DFT results

Calculations on spinel Co2FeS4 with GGA-PBEsol yield a volume of 13.7 Å³/atom. With GGA-PBEsol, we obtain for CdO4SnZn (Imma) (under biaxial strain of +0.8% in the (010) plane) a longest distance from O to its first shell of neighbours of 2.340 Å and a strain normal to the (010) plane of -0.633 %. Calculations on Hf3S2Se3Te (P3m1) with rev-vdW-DF2 yield a volume of 24.6 Å³/atom. With GGA-PBE, we obtain for MnNi6Pt (P4/mmm) a density of states within about 0.2 eV of the Fermi level of 1.469 states/eV per atom, a spin polarisation near the Fermi level of -51.06 % and a largest spin moment on one atom of 3.271 μB. Calculations on Ge4SSe3 (Pm) with rev-vdW-DF2 yield a shortest distance from S to its first shell of neighbours of 2.436 Å and a longest distance from S to its first shell of neighbours of 2.506 Å. Calculations on tetragonal O3PbTi (uniaxially strained by -0.8% along [001]) with PW91 yield an energy relative to the unstrained cell of 0.102 meV/atom and a uniaxial stress, positive in tension of -0.215 GPa. With PET-OMAD-S (machine-learned potential), we obtain for In3GaSbP3 (R3m) (-1.5% biaxial strain in the (0001) plane) an energy relative to the unstrained cell of 4.223 meV/atom and a mean in-plane stress, positive in tension of -1.747 GPa. With RPBE, we obtain for cubic perovskite F3KMg (under biaxial strain of +1% in the (110) plane) a calculated band gap of 6.80 eV. Calculations on H7ReSr3 (P63/mmc) with GGA-PBE yield a mean electron mass of 0.91 m_e. With HSE, we obtain for O6Pb2SnTi (Pmm2) (at the lattice parameters of Ba2TiSnO6) a calculated band gap of 2.97 eV. With GGA-PBE, we obtain for Ag2Au5 (R-3m) a density of states within about 0.2 eV of the Fermi level of 0.286 states/eV per atom. Calculations on CdHgS8Zn6 (P3m1) with GGA-PBEsol yield a hole mass (harmonic mean over directions) of 0.452 m_e.